{"compound": "Sr2CuP2O8", "space_group": "C2/m", "system": "(001) surface, 6.3 Å film", "method": "HISS", "remark": "not the ground state", "largest local spin magnetic moment μ_spin [μB]": 0.795}
{"compound": "ThCrS3 (100) surface", "space_group": "Pnma, orthorhombic", "system": "thickness t = 7.1 Å", "method": "PBEsol", "remark": "not the ground state", "largest local spin magnetic moment μ_spin [μB]": 3.156}
{"compound": "CdI2-type VBr2", "space_group": "P-3m1", "system": "sheet, 4 layers", "method": "rVV10", "remark": "not the ground state", "largest local spin magnetic moment μ_spin [μB]": 2.687}
{"compound": "Cs2ThBr5I", "space_group": "I4mm, tetragonal", "system": "H_{i}^× center, 36-atom supercell", "method": "HSE06", "remark": "doubtful", "largest local spin magnetic moment μ_spin [μB]": 0.856}